DFT results

formula & case & method & remark & lower limit of the log10 uptake rate ratio (H-terminated SiGe to SiO$_{2}$) at 400 °C & lower limit of the log10 uptake rate ratio (H-terminated SiGe to SiO$_{2}$) at 500 °C & lower limit of the log10 uptake rate ratio (H-terminated SiGe to SiO$_{2}$) at 600 °C & upper bound on log₁₀[r$_{uptake}$(H-terminated SiGe)/r$_{uptake}$(SiO$_{2}$)] at T = 400 °C & upper bound on log₁₀[r$_{uptake}$(H-terminated SiGe)/r$_{uptake}$(SiO$_{2}$)] at T = 500 °C & upper bound on log₁₀[r$_{uptake}$(H-terminated SiGe)/r$_{uptake}$(SiO$_{2}$)] at T = 600 °C \\
\hline
Si0.5Ge0.5(100)-(2×1), with one H on each dimer atom versus amorphous SiO2 with 4.1 OH per nm² & initial uptake of SiHCl3 with no inhibitor, precursor at 10 Pa & transition-state theory on rev-vdW-DF2//r²SCAN+rVV10 (no better than guessing on published processes) & this method missed its lab check on sticking probabilities; first steps on ideal surfaces, not a film's selectivity; one patch of a glass that a learned potential made; the limits are for a further step that takes 1 s or no time; the slab has a lower form; this approach missed its lab check on selectivity; uptake on H-terminated SiGe may be too high & -5.8 & -4.7 & -3.9 & -3.4 & -2.7 & -2.1 \\